Calculated properties

With r2SCAN + one-dimensional multiphonon theory with HSE06 coupling, we obtain for the complex formed by a Bi substitutional and a Pt substitutional (BiSi–PtSi) in diamond cubic Si (total spin moment of 0 μB in the +1 charge state and 1 μB in the 0 charge state) (remark: the spin is unsure; the carrier changes its orbital on the way; from an extrapolated curve; other routes probably dominate; such values missed their lab check badly, and real capture can be far faster) a σn(T = 300 K) for direct multiphonon capture of an electron at a defect of charge +1 of 1.5e-18 cm².
Calculations on Ru on Ti's site in rutile TiO2 [P42/mnm] (net spin 1 μB at charge +3 and 2 μB at charge +2) with r2SCAN + one-dimensional multiphonon theory with HSE06 coupling (remark: depends on the cell's size; the host also self-traps holes; from an extrapolated curve; such values missed their lab check badly, and real capture can be far faster) yield a σp(T = 300 K) for direct multiphonon capture of a hole at a defect of charge +2 of 1.2e-17 cm².
With HISS + one-dimensional multiphonon theory with HSE06 coupling, we obtain for a Ni-on-La substitution (NiLa) in hexagonal La2O3 [P-3m1] (total spin moment of 4 μB in the +1 charge state and 3 μB in the 0 charge state) (remark: the same atoms are lower as another defect; the host also self-traps holes; from an extrapolated curve; such values missed their lab check badly, and real capture can be far faster) a σp(T = 300 K) for direct multiphonon capture of a hole at a defect of charge 0 of 1e-14 cm².
Calculations on the complex formed by an O-on-C substitution and a Sc-on-Si substitution (OC–ScSi) in 4H-SiC (C_h–Si_k site pair, total magnetization 1 μ_B (q = 0) and 0 μ_B (q = -1)) with r2SCAN + one-dimensional multiphonon theory with HSE06 coupling (remark: such values missed their lab check badly, and real capture can be far faster) yield a σn(T = 300 K) for direct multiphonon capture of an electron at a defect of charge 0 of 5e-15 cm².
With r2SCAN + one-dimensional multiphonon theory with HSE06 coupling, we obtain for Ga on Zn's site next to a vacancy of Zn in InGaZnO4 [P2/m] (with its cations ordered, net spin 1 μB at charge 0 and 0 μB at charge -1) (remark: one charge is never the lowest (negative U); such values missed their lab check badly, and real capture can be far faster) a σn(T = 300 K) for direct multiphonon capture of an electron at a defect of charge 0 of 1.3e-20 cm².
With DD-r2SCAN + one-dimensional multiphonon theory with HSE06 coupling, we obtain for interstitial Ni (Ni(i)) in alpha-Al2O3 (total spin moment of 1 μB in the -1 charge state and 0 μB in the -2 charge state) (remark: one charge is never the lowest (negative U); one vibration describes it poorly; the carrier changes its orbital on the way; such values missed their lab check badly, and real capture can be far faster) a σn(T = 300 K) for direct multiphonon capture of an electron at a defect of charge -1 of 2.6e-15 cm².
With r2SCAN + one-dimensional multiphonon theory with HSE06 coupling, we obtain for a Sr-on-Zr substitution (SrZr) in monoclinic ZrO2 [P21/c] (total spin moment of 1 μB in the +1 charge state and 0 μB in the 0 charge state) (remark: the same atoms are lower as another defect; the host also self-traps holes; from an extrapolated curve; such values missed their lab check badly, and real capture can be far faster) a σp(T = 300 K) for direct multiphonon capture of a hole at a defect of charge 0 of 9.3e-17 cm².
With r2SCAN + one-dimensional multiphonon theory with HSE06 coupling, we obtain for the complex formed by an Al-on-Ga substitution and a Ga vacancy (AlGa–VGa) in wurtzite GaN [P63mc] (total spin moment of 2 μB in the -1 charge state and 1 μB in the -2 charge state) (remark: the carrier moves to other atoms on the way, and a lower barrier may exist; such values missed their lab check badly, and real capture can be far faster) a σn(T = 300 K) for direct multiphonon capture of an electron at a defect of charge -1 of 7.2e-22 cm².
With HSE06 + one-dimensional multiphonon theory, we obtain for a vanadium-on-Al substitution in zinc-blende AlAs [F-43m] (total spin moment of 2 μB in the 0 charge state and 3 μB in the -1 charge state) (remark: from an extrapolated curve; such values missed their lab check badly, and real capture can be far faster) a σn(T = 300 K) for direct multiphonon capture of an electron at a defect of charge 0 of 1.4e-15 cm², a σn(T = 150 K) for direct multiphonon capture of an electron at a defect of charge 0 of 5.7e-16 cm², a σn(T = 450 K) for direct multiphonon capture of an electron at a defect of charge 0 of 2.1e-15 cm², a direct multiphonon electron capture coefficient at room temperature for the defect in charge state 0 of 2.7e-08 cm³/s and an apparent activation energy for thermally activated electron capture, from σn(T) near 300 K, capture at charge 0 of 0.03 eV.
With DD-r2SCAN + one-dimensional multiphonon theory with HSE06 coupling, we obtain for a C-on-O substitution (CO) in ferroelectric orthorhombic HfO2 (at the O site with 4 Hf neighbors (average distance 2.18 Å), spin moment 0 μB in the +2 charge state and 1 μB in the +1 charge state, with the +2 charge state in a metastable structure) (remark: a lower electronic state was found; such values missed their lab check badly, and real capture can be far faster) a σp(T = 300 K) for direct multiphonon capture of a hole at a defect of charge +1 of 5.4e-23 cm².
Calculations on an Ir-on-Ti substitution (IrTi) in antiferrodistortive SrTiO3 (total spin moment of 2 μB in the +1 charge state and 1 μB in the 0 charge state) with DD-r2SCAN + one-dimensional multiphonon theory with HSE06 coupling (remark: the carrier changes its orbital on the way; depends on the cell's size; may include a distortion of the host itself; from an extrapolated curve; other routes probably dominate; such values missed their lab check badly, and real capture can be far faster) yield a σn(T = 300 K) for direct multiphonon capture of an electron at a defect of charge +1 of 8.4e-18 cm².
Calculations on a vacancy of Ga in zinc-blende GaSb [F-43m] (net spin 1 μB at charge -2 and 0 μB at charge -3) with HISS + one-dimensional multiphonon theory with HSE06 coupling (remark: other routes probably dominate; such values missed their lab check badly, and real capture can be far faster) yield a σn(T = 300 K) for direct multiphonon capture of an electron at a defect of charge -2 of 2.2e-19 cm².
Calculations on the complex formed by a Sc-on-Hf substitution and an O vacancy (ScHf–VO) in HfZrO4 [Pc] (O site, CN = 2 Hf + 2 Zr, ⟨d⟩ = 2.19 Å, M = 1 μB (q = -2) and 0 μB (q = -3), metastable geometry for q = -3) with HISS + one-dimensional multiphonon theory with HSE06 coupling (remark: the pair isn't bound at some charges; such values missed their lab check badly, and real capture can be far faster) yield a σn(T = 300 K) for direct multiphonon capture of an electron at a defect of charge -2 of 1.1e-19 cm².
Calculations on a P-on-O substitution (PO) in wurtzite ZnO [P63mc] (total spin moment of 1 μB in the +2 charge state and 0 μB in the +1 charge state) with HISS + one-dimensional multiphonon theory with HSE06 coupling (remark: one charge is never the lowest (negative U); other routes probably dominate; such values missed their lab check badly, and real capture can be far faster) yield a σn(T = 300 K) for direct multiphonon capture of an electron at a defect of charge +2 of 2.2e-18 cm².
Calculations on the complex formed by a C-on-Si substitution and a N vacancy (CSi–VN) in beta-Si3N4 [P63/m] (at the N site with 3 Si neighbors (average distance 1.74 Å), spin moment 1 μB in the 0 charge state and 0 μB in the -1 charge state, with the 0 charge state in a metastable structure) with DD-r2SCAN + one-dimensional multiphonon theory with HSE06 coupling (remark: from an extrapolated curve; other routes probably dominate; such values missed their lab check badly, and real capture can be far faster) yield a σp(T = 300 K) for direct multiphonon capture of a hole at a defect of charge -1 of 3.3e-24 cm².
With r2SCAN + one-dimensional multiphonon theory with HSE06 coupling, we obtain for a vacancy of Si in ZrSiO4 [I41/amd] (net spin 0 μB at charge -2 and 1 μB at charge -3, in a metastable form at charge -3) (remark: one charge is never the lowest (negative U); the repulsion is overstated; such values missed their lab check badly, and real capture can be far faster) a σn(T = 300 K) for direct multiphonon capture of an electron at a defect of charge -2 of 4.4e-23 cm².